Q: What does rVV10 give for trigonal Sn2PtS6 (P-3m1) (remark: without LO-TO splitting)?
A: The top optical phonon is 337 cm⁻¹.

Q: What does PET-OMAD-S (machine-learned potential) give for tetragonal ordered Sr1.5Ca0.5Mg (P4/mmm) (remark: without LO-TO splitting)?
A: The top optical phonon is 167 cm⁻¹.

Task: estimate the HSE12 result for Ti2AlAg (P4/mmm) (remark: doubtful: a missing or small moment may come from starting with too little spin, or none; without LO-TO splitting).
Answer: top optical phonon 306 cm⁻¹

Q: What does rVV10 give for trigonal GeBi4STe6 (P-3m1) (remark: without LO-TO splitting)?
A: The top optical phonon is 195 cm⁻¹.

Q: What does PET-OMat-S (machine-learned potential) give for orthorhombic VMoPtNi (Pmmm) (remark: without LO-TO splitting)?
A: The top optical phonon is 233 cm⁻¹.

Q: What does GGA-PBEsol give for Cd2STe (P3m1) (remark: without LO-TO splitting)?
A: The top optical phonon is 258 cm⁻¹.

Task: estimate the SevenNet-0 (machine-learned potential) result for Li2NbSbO6 (R-3) (remark: without LO-TO splitting).
Answer: top optical phonon 780 cm⁻¹

Q: What does HSE give for orthorhombic Cu2ZnSiS2Se2 (Fmm2) ((001) biaxial strain, ε = -1%) (remark: without LO-TO splitting)?
A: The top optical phonon is 483 cm⁻¹.